First-principles data

Formula & Space group & Case & Method & Remark & Result \\
\hline
NaICl$_2$ & C2/c, no. 15 & +2% biaxial strain parallel to (001) & PBEsol & - & energy relative to the unstrained cell 1.166 meV/atom; mean in-plane stress, positive in tension 0.293 GPa \\
Cs$_2$SiS$_3$ & C2/m, no. 12 & uniaxial [010] strain of -1.5% & r2SCAN & - & energy relative to the unstrained cell 0.810 meV/atom; uniaxial stress, positive in tension -0.525 GPa \\
4H-SiC & P6$_3$mc, no. 186 & -1.5% biaxial strain parallel to (11$\bar{2}$0) & PBEsol & - & energy relative to the unstrained cell 8.815 meV/atom; mean in-plane stress, positive in tension -8.497 GPa \\
Zr-Co-Ni compound Zr$_2$CoNi & P2$_1$/m, no. 11 & biaxially strained by +1% in the (001) plane, cell otherwise fixed & EAM (force field) & doubtful: it relaxed to a cell whose proportions differ from the given one's by over 8% & energy relative to the unstrained cell 2.749 meV/atom; mean in-plane stress, positive in tension 2.690 GPa \\
Mg3ZnO4 & P4/nmm & -0.75% biaxial strain in the (001) plane & r2SCAN & - & energy relative to the unstrained cell 1.233 meV/atom; mean in-plane stress, positive in tension -2.596 GPa \\
rock-salt CaO & Fm-3m & -0.8% uniaxial strain along [110] & rev-vdW-DF2 & - & energy relative to the unstrained cell 0.540 meV/atom; uniaxial stress, positive in tension -1.549 GPa \\
rock salt MgO & - & uniaxially strained by +2.25% along [111], zero transverse strain & PBEsol & - & energy relative to the unstrained cell 5.022 meV/atom; uniaxial stress, positive in tension 7.650 GPa \\
InS (indium sulfide) & Pnnm, no. 58 & -2.4% biaxial strain parallel to (100) & r2SCAN & - & energy relative to the unstrained cell 5.882 meV/atom; mean in-plane stress, positive in tension -1.627 GPa \\
half-Heusler TiPtGe & F-43m & +0.75% uniaxial strain along [110] & PET-OMAD-S (machine-learned potential) & - & energy relative to the unstrained cell 0.519 meV/atom; uniaxial stress, positive in tension 1.271 GPa \\
MgBi$_4$O$_8$ (magnesium bismuth oxide) & P$\bar{1}$, no. 2 & -1% biaxial strain parallel to (001) & r2SCAN+D3(BJ)-ATM & - & energy relative to the unstrained cell 1.698 meV/atom; mean in-plane stress, positive in tension -1.831 GPa \\
H$_2$HgNCl & Pmma, no. 51 & uniaxial [010] strain of +0.5% & MACE-MPA-0+D3(BJ) (machine-learned potential) & - & energy relative to the unstrained cell 0.031 meV/atom; uniaxial stress, positive in tension 0.123 GPa \\
NaRhS$_2$ (sodium rhodium sulfide) & P$\bar{3}$m1, no. 164 & uniaxial [11$\bar{2}$0] strain of +1% & PBEsol & - & energy relative to the unstrained cell 0.681 meV/atom; uniaxial stress, positive in tension 1.250 GPa \\